{"formula": "TaNb2Sn", "sg": "P-4m2", "xc": "r²SCAN", "magnetic moment [μ_B/atom]": 0.00}
{"formula": "Ba2PbSe", "sg": "Cmcm", "xc": "r2SCAN+rVV10", "magnetic moment [μ_B/atom]": 0.00}